## Se5Te [P1]
LDA results
enthalpy of mixing ΔH_mix with respect to pure P3121 tellurium and P3121 selenium: -3.121 meV/atom